First-principles data

SnGe3Se3Te (space group R3m), (11-20) surface, 6.1 Å thick | HSE06 hybrid DFT | computed energy gap: 1.10 eV
CuMnFe4O8 (space group F-43m), neutral Cu_Fe defect, relative to the pure elements, supercell of 28 atoms | r²SCAN+rVV10 (remark: doubtful: it includes the strain energy of another functional's geometry) | ΔEf: 2.02 eV
Pd2Al, (001)-oriented slab, roughly 15 angstroms thick | HSE06 hybrid DFT | computed energy gap: 0.00 eV
Mg2CuInS4 (space group I-42m) | PET-OMat-S (machine-learned potential) | K0: 60 GPa
CuGaCl2I2 (space group P1), Se_Cl defect (site 1 of 2), sublattice concentration 1/12 | r2SCAN meta-GGA | net spin magnetization integrated over the cell: 1 μB | highest spin magnetic moment among all atomic sites: 0.305 μB
Ru2NiAl2 (space group I4mm), neutral Ni_Al defect (14-fold site), relative to the pure elements, supercell of 25 atoms | r2SCAN meta-GGA | ΔEf: 1.61 eV
RuCoGa2 (space group Fm-3m) | HSE06 hybrid DFT | density of states N(E) averaged over approximately EF ± 0.2 eV: 0.230 states/eV per atom | ⟨vF⟩: 9.340 10⁵ m/s
Ni3Se4O10Cl2 (space group C2/m), neutral Se_Cl defect, 38 atoms per supercell | r2SCAN meta-GGA (remark: not the ground state) | average outward movement of the atoms coordinating the defect site: -0.020 angstrom | largest host-atom relaxation distance: 0.075 angstrom